Calculations on monoclinic Gd5Pd2O12 [C2/m] with r2SCAN yield a ρλ along the worst axis of 207 ×10⁻¹⁶ Ω m² and a degree of transport spin polarisation of 100 %. With r2SCAN, we obtain for orthorhombic Ti2Zn2Sn [Cmmm] a ρλ along the worst axis of 40.6 ×10⁻¹⁶ Ω m². With r2SCAN, we obtain for monoclinic Sr3IrC4 [C2/m] a ρλ along the worst axis of 67.5 ×10⁻¹⁶ Ω m². With r2SCAN+rVV10, we obtain for BiSn4TeSe2 [P2/m] a ρλ along the worst axis of 23.0 ×10⁻¹⁶ Ω m². With r2SCAN, we obtain for CaAg2Au2 [I4/mmm] a ρλ along the worst axis of 22.1 ×10⁻¹⁶ Ω m². Calculations on hexagonal HoIrIn [P-62m] with r2SCAN yield a ρλ along the worst axis of 30.0 ×10⁻¹⁶ Ω m². With r2SCAN, we obtain for rhombohedral V3Mn2Al2 [R-3m] a ρλ along the worst axis of 63.8 ×10⁻¹⁶ Ω m². With r2SCAN, we obtain for rhombohedral Sc8CTe3Se3 [R-3m] a ρλ along the worst axis of 47.7 ×10⁻¹⁶ Ω m². With r2SCAN, we obtain for hexagonal Ti6RhSe2 [P-62m] a ρλ along the worst axis of 40.7 ×10⁻¹⁶ Ω m². With r2SCAN, we obtain for Sc2Ni4AlGe3 [P-4m2] a ρλ along the worst axis of 16.6 ×10⁻¹⁶ Ω m². With r2SCAN, we obtain for Ca2Pt4ZnSb3 [P-4m2] a ρλ along the worst axis of 21.7 ×10⁻¹⁶ Ω m². With r2SCAN, we obtain for tetragonal Ca2MnPd3Sb4 [P-4m2] a ρλ along the worst axis of 56.5 ×10⁻¹⁶ Ω m² and a degree of transport spin polarisation of -9 %. With r2SCAN, we obtain for orthorhombic La4AuGa3 [Pmm2] a ρλ along the worst axis of 40.1 ×10⁻¹⁶ Ω m². Calculations on MgAg4Sb [C2/m] with r2SCAN yield a ρλ along the worst axis of 24.3 ×10⁻¹⁶ Ω m². With r2SCAN, we obtain for AgMo6Se8 Chevrel phase a ρλ along the worst axis of 40.3 ×10⁻¹⁶ Ω m². With r2SCAN, we obtain for orthorhombic La3CoSn7 [Amm2] a ρλ along the worst axis of 92.1 ×10⁻¹⁶ Ω m².